Formula & Space group & Theory & Remark & Result \\
\hline
Pd3Ge4 & R-3m & DFT (PBEsol) & - & magnetization M 0.0 μB/atom \\
Fe$_5$Ni$_2$ & No. 139 & DFT (r2SCAN) & - & formation energy 0.0 eV atom⁻¹ \\
ReNi & No. 123 & DFT (r2SCAN) & - & rigidity modulus 117 GPa; elastic modulus 312 GPa \\
Tl₃PrS₃ & P2₁/m, no. 11 & HSE06+D3 & relaxed again to a volume 11% smaller than its try's & HSE06 maximum zone-center phonon frequency without the non-analytical term correction 280 cm-1; dS/dΩ of the strongest Raman line within 150–450 cm⁻¹ (HSE06) 454.0 10⁻⁹ per cm and steradian; area of the dominant Raman band in the 150–450 cm⁻¹ window normalised to the whole-spectrum area, from the HSE06 hybrid functional 9 %; total Raman scattering efficiency in the 150–450 cm⁻¹ range (HSE06, LO modes excluded) 1348.5 10⁻⁹ per cm and steradian; position of the strongest Raman peak between 150 and 450 cm⁻¹ (HSE06) 187 cm-1 \\
KNaLaNbO5 & P4/nmm & HSE06, of the electrons alone, at long wavelengths & - & linear birefringence 0.055; refr. index 1.794 \\
NdCu₃Ni₄O₁₂ & Im3̄, no. 204 & DFT (r2SCAN) & - & formation energy -1.3 eV atom⁻¹ \\
Cu$_2$GeTe$_2$Se & No. 44 & the bands' velocities (r2SCAN, with PBEsol's spin-orbit correction) & - & plasma frequency (r2SCAN, with any SOC correction) 1.53 eV \\
Mn$_2$VO$_5$ & No. 62 & DFT (r2SCAN) & - & density 4.14 g cm⁻³; E$_{compound}$ − E$_{competing}$ phases 33 meV/atom; cohesive energy E$_c$ 5.45 eV atom⁻¹ \\